formula & symmetry & system & expt. & functional & remark & result \\
\hline
Fm-3m Ir(111) on P63/mcm Zr5Si3(0001) & - & - & - & r2SCAN+rVV10 & - & W$_{sep}$ 4.62 J m⁻²; d$_{min}$ (film–substrate) 2.33 Å; work function of Ir minus that of Zr$_5$Si$_3$ 1.59 eV \\
Er/Si(111) Schottky contact & - & - & - & r2SCAN meta-GGA & - & interface energy per unit area -1.64 J m⁻² \\
face-centered cubic Pt(110)/cubic CsPbCl$_3$(100) stack, fit 4 & - & - & - & r2SCAN+rVV10 with HSE06 band edges & this method failed a lab check: a barrier's change between two metals on one substrate & φ$_{Bp}$ 0.231 eV \\
hexagonal Y$_3$P & No. 194 & - & - & DFT (PBEsol) & - & formation energy -0.7 eV atom⁻¹ \\
P42/mnm RuO2(110) on Im-3m Li(100) & - & - & - & r2SCAN+rVV10 & - & W$_{sep}$ 3.41 J m⁻²; d$_{min}$ (film–substrate) 1.80 Å; work function of RuO$_2$ minus that of Li 2.44 eV \\
orthorhombic Al$_2$TiO$_5$(010) with a trigonal ZrS$_2$(0001) overlayer & - & - & - & r2SCAN+rVV10 & - & W$_{sep}$ 0.372 J m⁻²; d$_{min}$ (film–substrate) 2.21 Å; interface dipole potential 0.219 eV \\
monoclinic PbHfO$_4$ & No. 13 & - & - & r2SCAN meta-GGA & - & calculated bandgap 2.1 eV \\
MoSi$_2$(110)/1L phosphorene contact & - & - & - & r2SCAN+rVV10 & - & work of separation without relaxation 1.67 J m⁻²; height of the monolayer above the substrate surface 2.48 Å; work function Φ of the contact 4.09 eV; change in vacuum level upon adsorption of the 2D material 0.476 eV \\
cubic SrS(100) with a tetragonal Ti$_5$Si$_4$(001) overlayer & - & - & - & r2SCAN+rVV10 & this method failed a lab check: work of separation & W$_{sep}$ 0.967 J m⁻² \\
Tl(10$\bar{1}$0)/1L GaSe contact & - & - & - & r2SCAN+rVV10 & - & work of separation without relaxation 0.320 J m⁻²; height of the monolayer above the substrate surface 3.11 Å; work function Φ of the contact 3.67 eV; change in vacuum level upon adsorption of the 2D material 0.193 eV \\
tetragonal CdZnTe$_2$(001) [zincblende (100)] on B1 MgO(100) & - & - & - & r2SCAN+rVV10 with HSE06 band edges & - & valence band offset (CdZnTe$_2$ relative to MgO) 2.25 eV; conduction band offset (CdZnTe$_2$ relative to MgO) -2.91 eV \\
hexagonal Hf(10$\bar{1}$0)/orthorhombic AlGaN$_2$(010) [wurtzite (10-10)] stack & - & - & - & r2SCAN+rVV10 with HSE06 band edges & this method failed a lab check: a barrier's change between two metals on one substrate & φ$_{Bn}$ 1.99 eV; φ$_{Bp}$ 2.40 eV \\
hexagonal MoSe$_2$(0001) with a cubic Ag$_2$MoO$_4$(111) overlayer & - & - & - & r2SCAN+rVV10 & - & W$_{sep}$ 0.561 J m⁻²; d$_{min}$ (film–substrate) 2.81 Å; interface dipole potential 1.43 eV \\
α-GaGeTe(0001) with a trigonal MgI$_2$(0001) overlayer, fit 2 & - & - & - & r2SCAN+rVV10 & - & W$_{sep}$ 0.183 J m⁻²; d$_{min}$ (film–substrate) 3.95 Å; interface dipole potential -0.0855 eV \\
junction between In$_{0.3125}$Ga$_{0.6875}$As$_{0.75}$Sb$_{0.25}$ and In$_{0.125}$Al$_{0.5625}$Ga$_{0.3125}$As$_{0.375}$Sb$_{0.625}$ grown on InP(001) & - & - & - & HSE06 + SOC & - & conduction band offset (In$_{0.125}$Al$_{0.5625}$Ga$_{0.3125}$As$_{0.375}$Sb$_{0.625}$ relative to In$_{0.3125}$Ga$_{0.6875}$As$_{0.75}$Sb$_{0.25}$) 0.869 eV; valence band offset (In$_{0.3125}$Ga$_{0.6875}$As$_{0.75}$Sb$_{0.25}$ relative to In$_{0.125}$Al$_{0.5625}$Ga$_{0.3125}$As$_{0.375}$Sb$_{0.625}$) -0.0698 eV; calculated bandgap of In$_{0.3125}$Ga$_{0.6875}$As$_{0.75}$Sb$_{0.25}$ 0.495 eV; calculated bandgap of In$_{0.125}$Al$_{0.5625}$Ga$_{0.3125}$As$_{0.375}$Sb$_{0.625}$ 1.29 eV \\
monolayer phosphorene on TaC(100) & - & - & - & r2SCAN+rVV10 with HSE06 band edges & this method failed a lab check: a barrier's change between two contacts, against spectra & φ$_{Bn}$ 0.140 eV; φ$_{Bp}$ 1.38 eV \\
TiO$_2$(101) (P4$_2$/mnm) with an orthorhombic perovskite NdGaO$_3$(110) overlayer & - & - & - & r2SCAN+rVV10 & - & W$_{sep}$ 1.95 J m⁻²; d$_{min}$ (film–substrate) 1.89 Å; interface dipole potential -0.872 eV \\
ZrTaB4 & P6/mmm & (10-12) surface & - & r2SCAN meta-GGA & - & WF 4.3 eV \\
Zr/Si(111) Schottky contact & - & - & Zr on Si: Schottky barrier for electrons = 0.55 eV (n-type, approximate typical value), Schottky barrier for holes = 0.55 eV ((111) face, p-type, polycrystalline contact, photoresponse) & r2SCAN with HSE06 band edges & - & φ$_{Bn}$ 0.360 eV; φ$_{Bp}$ 0.759 eV \\
tetragonal LaOCl(001) with a face-centered cubic Au(100) overlayer, fit 2 & - & - & - & r2SCAN+rVV10 & this method failed a lab check: work of separation & W$_{sep}$ 0.430 J m⁻² \\
monoclinic CdIn$_3$GeN$_5$ & No. 4 & - & - & HSE06 hybrid DFT & - & electron complexity factor (HSE06) 0.9; m$_e$* (HSE06, lightest direction) 0.12 m_0; m$_e$* (HSE06, heaviest direction) 0.12 m_0; smallest HSE06 direct gap between the first and second conduction bands near the band edge 1.67 eV; assured electron complexity factor (HSE06) 0.9; assured HSE06 electron DOS effective mass 0.11 m_0 \\
P-62m Pd2Si(10-10) on P42/mnm SnO2(110), fit 2 & - & - & - & r2SCAN+rVV10 & - & d$_{min}$ (film–substrate) 1.68 Å; interface dipole potential -1.12 eV \\
orthorhombic SrZnO$_2$(001) on TiO$_2$(110) (P4$_2$/mnm) & - & - & - & r2SCAN+rVV10 with HSE06 band edges & - & valence band offset (SrZnO$_2$ relative to TiO$_2$) -0.238 eV; conduction band offset (SrZnO$_2$ relative to TiO$_2$) 0.243 eV \\
CsCl-type TiTc(100)/cubic SrS(100) stack & - & - & - & r2SCAN+rVV10 with HSE06 band edges & this method failed a lab check: a barrier's change between two metals on one substrate & φ$_{Bn}$ 0.414 eV; φ$_{Bp}$ 3.00 eV \\
2D heterostructure HfNBr/BiOI & - & - & - & r2SCAN+rVV10 with HSE06 band edges & - & conduction band offset (HfNBr relative to BiOI) 0.895 eV \\
a-Al$_{0.6}$Si$_{0.4}$O$_{1.03}$N$_{0.44}$–4H-SiC interface & - & - & - & r2SCAN meta-GGA & a learned potential made the glass & ρ (insulator) 2.58 g/cm^3; relative permittivity of the insulating film at optical frequencies 2.73 \\
monoclinic HfO$_2$(10$\bar{1}$) on NaCl-type TbN(100) & - & - & - & r2SCAN+rVV10 with HSE06 band edges & 4f levels left out & valence band offset (HfO$_2$ relative to TbN) -2.65 eV; conduction band offset (HfO$_2$ relative to TbN) 2.29 eV \\
orthorhombic Ba$_2$BN$_2$F & No. 62 & - & - & r2SCAN meta-GGA & - & G 16 GPa; E 44 GPa \\
P63mc BeO(11-20) on Cmc21 Si2N2O(010) & - & - & - & r2SCAN+rVV10 & - & W$_{sep}$ 2.67 J m⁻²; d$_{min}$ (film–substrate) 1.65 Å; interface dipole potential -1.14 eV \\
hexagonal InN(10$\bar{1}$0) on cubic Si(110) & - & - & - & r2SCAN+rVV10 with HSE06 band edges & - & valence band offset (InN relative to Si) -1.10 eV; conduction band offset (InN relative to Si) -1.53 eV \\
rhombohedral RbSmO$_2$(10$\bar{1}$1) with a hexagonal BeO(10$\bar{1}$0) overlayer & - & - & - & r2SCAN+rVV10 & - & W$_{sep}$ 0.269 J m⁻²; d$_{min}$ (film–substrate) 2.78 Å; interface dipole potential 1.16 eV \\
face-centered cubic Au(111)/hexagonal AlN(10$\bar{1}$0) stack & - & - & - & r2SCAN+rVV10 with HSE06 band edges & this method failed a lab check: a barrier's change between two metals on one substrate & φ$_{Bn}$ 3.18 eV; φ$_{Bp}$ 2.46 eV \\